a-InGaZnO (In:Ga:Zn = 1:1:2), O atom (bonded to 2 In and 2 Zn; 2.60 Å from the defect) at an O vacancy holding one H (charge +1; as H on metal; the missing O was bonded to 2 Ga and 1 Zn; nearest metals Ga at 1.7 Å, Ga at 1.9 Å, Zn at 2.0 Å, In at 3.2 Å and Zn at 3.4 Å) / DFT-r2SCAN (remark: not checked against measurements; a learned potential made the glass; without the cell's charged background, about 0.2 eV higher per unit of positive charge; with the core hole its sign may differ) / initial-state O 1s core-level shift (CLS) from the mean O binding energy in the defect-free film 0.07 eV / initial-state O 1s core-level binding energy shift relative to the same atom in the defect-free structure 0.25 eV
non-crystalline In2O3, O atom (bonded to 3 In; 2.92 Å from the defect) at an O vacancy holding one H (charge +1; as H on metal; the missing O was bonded to 4 In; nearest metals In at 2.0 Å, In at 2.5 Å, In at 2.6 Å, In at 3.0 Å and In at 3.7 Å) / DFT-r2SCAN (remark: not checked against measurements; a learned potential made the glass; without the cell's charged background, about 0.2 eV higher per unit of positive charge; with the core hole its sign may differ) / initial-state O 1s core-level shift (CLS) from the mean O binding energy in the defect-free film -0.38 eV / initial-state O 1s core-level binding energy shift relative to the same atom in the defect-free structure -0.09 eV